We ran r2SCAN+U on RbTlUCl6 in P-31c and found that its average volume of rubidium atoms by Bader partitioning is 29.7 Å³, its average volume of thallium atoms by Bader partitioning is 33.6 Å³, its average volume of uranium atoms by Bader partitioning is 19.1 Å³ and its average volume of chlorine atoms by Bader partitioning is 36.4 Å³.
We ran r2SCAN+U on MgCd2PuO6 in R3 and found that its average volume of magnesium atoms by Bader partitioning is 4.7 Å³, its average volume of cadmium atoms by Bader partitioning is 14.8 Å³, its average volume of plutonium atoms by Bader partitioning is 13.5 Å³ and its average volume of oxygen atoms by Bader partitioning is 13.2 Å³.